First-principles data

Calculations on MnAuNbS4 (Imma, orthorhombic) with r²SCAN+rVV10 yield a volumetric mass density of 5.69 g cm⁻³, a formation energy with respect to competing phases of 114 meV per atom, a cohesion energy of 4.54 eV/atom and a DOS at the Fermi level of 0.32 per eV per atom.

With r2SCAN, we obtain for Gd3In5O12 (P-6m2, hexagonal) a volumetric mass density of 7.01 g cm⁻³, a formation energy with respect to competing phases of 242 meV per atom and a cohesion energy of 5.22 eV/atom.

Calculations on Cu2Ge2O5 (P2/m, monoclinic) with r2SCAN yield a volumetric mass density of 6.07 g cm⁻³, a formation energy with respect to competing phases of 62 meV per atom and a cohesion energy of 4.63 eV/atom.

With r2SCAN, we obtain for HfFe2Co2Al8 (C2/m, monoclinic) a volumetric mass density of 5.77 g cm⁻³, a formation energy with respect to competing phases of 15 meV per atom, a cohesion energy of 4.55 eV/atom and a DOS at the Fermi level of 0.42 per eV per atom.

With r2SCAN, we obtain for Fe2AgGe (P-3, trigonal) a volumetric mass density of 8.50 g cm⁻³, a formation energy with respect to competing phases of 38 meV per atom, a cohesion energy of 4.03 eV/atom and a DOS at the Fermi level of 0.39 per eV per atom.

Calculations on CoGa2VTe6 (R-3m, rhombohedral) with r²SCAN+rVV10 yield a volumetric mass density of 6.21 g cm⁻³, a cohesion energy of 3.43 eV/atom and a DOS at the Fermi level of 0.385 per eV per atom.

With r2SCAN, we obtain for Co2Pd7Te6 (C2) a volumetric mass density of 8.60 g cm⁻³, a formation energy with respect to competing phases of 68 meV per atom and a DOS at the Fermi level of 0.41 per eV per atom.

Calculations on Lu2SnO4 (P2/c, monoclinic) with r²SCAN+rVV10 yield a volumetric mass density of 8.63 g cm⁻³, a formation energy with respect to competing phases of 102 meV per atom and a cohesion energy of 6.56 eV/atom.

With r2SCAN, we obtain for Hf2MnAl3 (R-3m, rhombohedral) a volumetric mass density of 8.08 g cm⁻³, a formation energy with respect to competing phases of 9 meV per atom, a cohesion energy of 4.96 eV/atom and a DOS at the Fermi level of 0.74 per eV per atom.

With r²SCAN+U, we obtain for MnAlZrO5 (P21/c, monoclinic) a volumetric mass density of 5.18 g cm⁻³ and a formation energy with respect to competing phases of 81 meV per atom.

With r2SCAN, we obtain for Mg2InO4 (Fd-3m) a volumetric mass density of 4.62 g cm⁻³, a formation energy with respect to competing phases of 228 meV per atom, a cohesion energy of 4.59 eV/atom and a DOS at the Fermi level of 0.66 per eV per atom.

With r²SCAN+rVV10, we obtain for Ti4CO2 (C2/c, monoclinic) a volumetric mass density of 5.14 g cm⁻³, a formation energy with respect to competing phases of 75 meV per atom, a cohesion energy of 6.68 eV/atom and a DOS at the Fermi level of 0.53 per eV per atom.

With r²SCAN+rVV10, we obtain for YSn2TaN4 (C2/c) a volumetric mass density of 6.27 g cm⁻³, a formation energy with respect to competing phases of 232 meV per atom and a cohesion energy of 5.60 eV/atom.

With r2SCAN, we obtain for Cu3GeO5 (P2/m) a volumetric mass density of 6.19 g cm⁻³, a formation energy with respect to competing phases of 17 meV per atom and a cohesion energy of 4.41 eV/atom.

With r²SCAN+U, we obtain for NiVF4 (Cmmm) a volumetric mass density of 4.36 g cm⁻³ and a formation energy with respect to competing phases of 53 meV per atom.

Calculations on Si2Se3 (P1, triclinic) with r²SCAN+rVV10 yield a volumetric mass density of 3.48 g cm⁻³, a formation energy with respect to competing phases of 19 meV per atom and a cohesion energy of 3.98 eV/atom.

With r²SCAN+rVV10, we obtain for Cu2TaO4 (P-1, triclinic) a volumetric mass density of 6.81 g cm⁻³, a formation energy with respect to competing phases of 66 meV per atom and a cohesion energy of 5.84 eV/atom.

With r2SCAN, we obtain for AlTiN (R3m) a volumetric mass density of 3.89 g cm⁻³, a formation energy with respect to competing phases of 181 meV per atom, a cohesion energy of 5.58 eV/atom and a DOS at the Fermi level of 0.33 per eV per atom.

Calculations on Ba2MoTcO6 (P4/mmm, tetragonal) with r2SCAN yield a volumetric mass density of 7.08 g cm⁻³, a formation energy with respect to competing phases of 37 meV per atom, a cohesion energy of 5.83 eV/atom and a DOS at the Fermi level of 0.17 per eV per atom.

With r²SCAN+rVV10, we obtain for Na7AgPd4Te7Se (Cm) a volumetric mass density of 5.42 g cm⁻³ and a cohesion energy of 3.17 eV/atom.

With r2SCAN, we obtain for La2AgIn (Fm-3m, cubic) a volumetric mass density of 6.96 g cm⁻³, a formation energy with respect to competing phases of 18 meV per atom, a cohesion energy of 3.74 eV/atom and a DOS at the Fermi level of 0.83 per eV per atom.

Calculations on stannic selenide (Pa-3, cubic) with r²SCAN+rVV10 yield a volumetric mass density of 5.27 g cm⁻³, a formation energy with respect to competing phases of 224 meV per atom, a cohesion energy of 3.18 eV/atom and a DOS at the Fermi level of 0.09 per eV per atom. Experiment gives SnSe2 (P-3m1) a cohesive energy of 3.03 eV per atom (heats of formation). Experiment gives SnSe2 (trigonal, P-3m1) a density of 6.01 g/cm³.

With r²SCAN+rVV10, we obtain for K3Mn5Al2Ti2O18 (P1, triclinic) a volumetric mass density of 3.38 g cm⁻³, a formation energy with respect to competing phases of 61 meV per atom and a cohesion energy of 5.50 eV/atom.

With r2SCAN, we obtain for BaTeO2(SO4) (P212121, orthorhombic) a volumetric mass density of 3.93 g cm⁻³, a formation energy with respect to competing phases of 101 meV per atom and a cohesion energy of 4.59 eV/atom.